Q: What does DFT-r2SCAN give for Bi4TeSO12 in C222?
A: The average distance from S to its 4 nearest neighbors is 1.492 angstrom.